Calculated properties

Within optB88-vdW, InGaPAs (space group P3m1) (at 4 GPa) is found to have a minimum optical phonon frequency ω_min at the Γ point (imaginary modes negative) of 49.55 cm⁻¹.
Within DFT-PBE, In3ScAl2N6 (space group P31m) (-0.8% uniaxial strain along [11-20]) is found to have a minimum optical phonon frequency ω_min at the Γ point (imaginary modes negative) of 129.0 cm⁻¹.